We ran DFT (PBEsol) on Cl_S in Cu₂S (I4₁/amd, #141) (1 out of 8) and found that its lattice constant a is 6.812 Å, its lattice parameter c is 3.805 Å, its mean distance between the dopant and its 4 nearest neighbours is 2.332 Å and its per-atom volume change ΔV/V0 is 0.834 %.
When neutral V_Mo in WMoZrHf₃N₆ (R3, #146) (48-atom simulation cell) is calculated with DFT (r2SCAN), the average DOS within approximately ±0.4 eV of the Fermi level is 0.309 states/eV per atom.
We ran PBE+D3(BJ) on neutral Oᵢ in SnMg₂SiO₆ (R3, #146) (40-atom simulation cell, with respect to the elemental phases) (remark: doubtful: it includes the strain energy of another functional's geometry) and found that its E_form is 2.5 eV.
When a neutral Ti vacancy (site 2 of 2) in HfTi3O8 (Cmmm) (24-atom cell, from the pure elements) is calculated with MACE-MPA-0+D3(BJ) (machine-learned potential), the E_form is 14.8 eV.
When a neutral Ti interstitial in Zr3TiO8 (I-42m) (24-atom cell) is calculated with DFT (PBE), the calculated max. energy gap near EF is 2.189 eV and the calculated energy gap between occupied and unoccupied states is 0.458 eV.
When a sheet of BiSbSTe2 (R3m) (3 layers) is calculated with PBE+D3(BJ) (remark: doubtful), the conduction band minimum below the vacuum level is 4.3 eV.
We ran DFT (PBEsol) on the (11-20) surface of NbNaO₃ (R3c, #161) (film thickness 5.4 Å) and found that its VBM depth below vacuum is 5.4 eV.
We ran DFT (PBEsol) on In substituting for Cd in wurtzite CdS (P63mc) (1 in 18) and found that its ΔE_sub is 0.8 eV.
We ran DFT (PBEsol) on the (110) surface of rock-salt BaSe (Fm-3m) (6.9 Å film) and found that its VBM depth below vacuum is 3.6 eV. In the lab, BaSe (cubic, Fm-3m) shows an ionisation energy of 4.7 eV (298 K, photoelectric threshold).
When an atomically thin sheet of GeSb₂Se₄ (R3m, #160) (1L) is calculated with hybrid DFT (HSE06), the calculated minimum vertical band gap is 0.622 eV.
When an atomically thin sheet of Bi₃SbSe₂Te₄ (Pm, #6) (2-layer) is calculated with HSE06@PBE (remark: doubtful), the conduction band minimum below the vacuum level is 4.3 eV.
When an atomically thin sheet of ordered GaTe₀.₅S₀.₅ is calculated with DFT-LDA, the calculated bandgap energy is 0.8 eV.
When NiAs-type CrSb (P63/mmc) is calculated with DFT-LDA, the magnetization M is 1.4 μ_B/atom.
When the (11-20) surface of AlInSbAs (P3m1, #156) (film thickness 10.9 Å) is calculated with r2SCAN+D3(BJ)-ATM, the conduction band minimum below the vacuum level is 3.9 eV.
We ran DFT (r2SCAN) on the (110) surface of Cu₂SrN₂ (P2/m, #10) (film thickness 12.5 Å) and found that its electron work function is 2.8 eV.
We ran optB88-vdW on Sc_Ta in WTaS₂Se₂ (P-6m2, #187) (1 out of 4) and found that its average DOS within approximately ±0.4 eV of the Fermi level is 0.266 states/eV per atom.
When SnKCsCl₆ (F-43m, #216) is calculated with PBE+D3(BJ) (remark: doubtful: it includes the strain energy of another functional's geometry), the E_f is -1.6 eV per atom.
When neutral V_Mo (site 1 of 2) in Mo₃NbS₈ (P-6m2, #187) (36-atom simulation cell) is calculated with GFN1-xTB (tight binding) (remark: doubtful: it relaxed to a cell whose proportions differ from the given one's by over 8%), the average DOS within approximately ±0.4 eV of the Fermi level is 0.462 states/eV per atom.
When the (110) surface of SnS₂ (I-42d, #122) (film thickness 5.7 Å) is calculated with DFT-LDA, the VBM depth below vacuum is 6.0 eV. In experiments on SnS2 (P-3m1), the ionisation energy is 6.44 eV (single crystal, 300 K, slight surface contamination, possible band bending, XPS).
When the (11-20) surface of ordered Mg₀.₅Zn₀.₅O (P3m1, #156) (film thickness 6.5 Å) is calculated with HSE06@PBE, the calculated bandgap energy is 4.0 eV. Experimentally, Mg0.5Zn0.5O (alloy) has a band gap of 4.5 eV (film, metastable solid solution).
When Cd₄S₃O (P-43m, #215) is calculated with DFT (r2SCAN), the calculated bandgap energy is 0.8 eV.
When Zr_Nb (site 2 of 4) in ordered Ta₀.₂₅Nb₀.₇₅Sb (Cm, #8) (1 out of 12) is calculated with DFT (PBE), the ΔE_sub is -0.9 eV.
When the (110) surface of GaSb-I (film thickness 4.4 Å) is calculated with DFT-LDA, the conduction band minimum below the vacuum level is 4.2 eV. In experiments on the (110) surface of GaSb (F-43m), the electron affinity is 4.06 eV (single crystal, (110) face, photoelectric threshold minus gap).
We ran DFT (r2SCAN) on AlGaIn₂O₆ (Cm, #8) and found that its calculated bandgap energy is 2.0 eV.